Calculated properties

Q: What does optB88-vdW give for a neutral B interstitial in In3S4 in P-1 (35-atom cell, In-rich) (remark: doubtful: it includes the strain energy of another functional's geometry)?
A: The formation energy E_f is 1.5 eV.

Task: estimate the DFT (LDA) result for Mn6Cr2ZrHf3 in #160 (remark: doubtful: it includes the strain energy of another functional's geometry).
Answer: mixing energy relative to Zr2CrMn3 and Hf2CrMn3 in the R-3m structure 0.465 meV atom⁻¹

Q: What does SevenNet-0 (machine-learned potential) give for the (110) surface of GdPtSi in I41md (5.8 Å film)?
A: The surface energy σ is 1.1 J/m2.

Task: estimate the hybrid DFT (HSE06) result for nickel substituting for scandium in wolframite-type scandium orthotantalate in #13 (1-in-8 replacement).
Answer: calculated max. energy gap near E_F 2.235 eV, calculated E_gap (HOMO-LUMO) 2.099 eV, net μ_spin per cell 3 μ_B and maximum local spin moment 2.212 μ_B

Task: estimate the MS2 result for the (11-20) surface of CaAg2S2 in P-3m1 (10.3 Å film).
Answer: ionization potential (IP) 4.8 eV

Task: estimate the DFT (LDA) result for the (100) surface of Mn2YB2 in #139 (slab thickness = 6.9 Å).
Answer: workfunction 3.6 eV

Q: What does hybrid DFT (HSE06) give for ZnTi2N MAX phase?
A: The calculated bandgap is 0.0 eV.

Q: What does DFT (PBEsol) give for the (010) surface of AlCuSSe in #9 (slab thickness = 7.6 Å)?
A: The electron affinity χ is 3.9 eV.

Task: estimate the CHGNet 0.3.0 (machine-learned potential) result for ZrTiMn4 in P-3m1.
Answer: volume 14 A^3/atom

Task: estimate the r2SCAN+D3(BJ) result for an isolated sheet of antimony(III) sulfide in #11 (3L).
Answer: mean NN distance 2.521 Å, separation of the outermost nuclei along the surface normal 14.09 Å and average layer spacing d_avg 5.539 Å

Task: estimate the HSE12 result for the (110) surface of Al3Ni2Mn in #123 (slab thickness = 5.9 Å).
Answer: total magnetic moment per atom 0.6 μB per atom

Task: estimate the MACE-MPA-0 (machine-learned potential) result for MnPt2Ni9 in P-3m1.
Answer: heat of formation -0.1 eV atom⁻¹

Q: What does vdW-DF3-opt2 give for a neutral vacant sulfur site (site 1 of 6) in Pt3Nb2S6Se4 in #156 (supercell of 45 atoms)?
A: The D(E) averaged from about 0.4 eV below to about 0.4 eV above E_F is 0.269 states/eV per atom.

Q: What does DFT (r2SCAN) give for a neutral vacant barium site in RuLaBa2O6 in #148 (30-atom simulation cell, with respect to the elemental phases) (remark: not the ground state)?
A: The formation energy E_f is 7.9 eV.

Task: estimate the r2SCAN+rVV10 result for aluminum substituting for germanium in NiLa2GeO6 in #12 (1-in-4 replacement) (remark: not the ground state).
Answer: net μ_spin per cell 7 μ_B and maximum local spin moment 1.604 μ_B

Task: estimate the DFT (PBEsol) result for the (110) surface of Zn4Ni5Cr in #123 (slab thickness = 5.5 Å) (remark: doubtful).
Answer: total magnetic moment per atom 0.1 μB per atom

Q: What does DFT (PBEsol) give for the (110) surface of Cr4Ga in I4/m (9.0 Å film)?
A: The calculated bandgap is 0.0 eV.

Task: estimate the MACE-MPA-0 (machine-learned potential) result for the (100) surface of NiSi in Pmmn (5.9 Å film) (remark: doubtful).
Answer: surface energy σ 1.7 J/m2

Q: What does hybrid DFT (HSE06) give for the (100) surface of NiPt2 in #139 (slab thickness = 4.1 Å)?
A: The total magnetic moment per atom is 0.7 μB per atom.

Task: estimate the DFT (PBEsol) result for Hf2FeIr2CoGa2 in P-4m2.
Answer: D(E) averaged from about 0.4 eV below to about 0.4 eV above E_F 0.422 states/eV per atom, spin polarisation in the vicinity of the Fermi level -0.76 %, G_VRH 75.31 GPa, polycrystalline Young's modulus (Hill) 202.1 GPa, stiffness matrix element C11 328.9 GPa and stiffness matrix element C12 128.2 GPa

Q: What does DFT (PBEsol) give for SmLa3N4 in #221?
A: The D(E) averaged from about 0.4 eV below to about 0.4 eV above E_F is 1.282 states/eV per atom, the spin polarisation in the vicinity of the Fermi level is 81.12 % and the maximum local spin moment is 5.167 μ_B.

Q: What does MACE-MPA-0 (machine-learned potential) give for PdAuSb2 in P-3m1?
A: The incompressibility is 85 GPa.

Task: estimate the MACE-MPA-0 (machine-learned potential) result for ScCuIn in P-62m.
Answer: lowest optical phonon frequency at Γ (imaginary shown as negative) 77.44 cm⁻¹

Task: estimate the MACE-MPA-0 (machine-learned potential) result for ScCa2O3 in #71.
Answer: G_VRH 67.29 GPa, polycrystalline Young's modulus (Hill) 165.9 GPa, ν_H 0.233, longitudinal wave speed c_L in a polycrystal 7.380 km s⁻¹, transverse sound velocity v_t of the polycrystalline aggregate 4.354 km s⁻¹ and elastic Debye temperature θ_D 603.3 K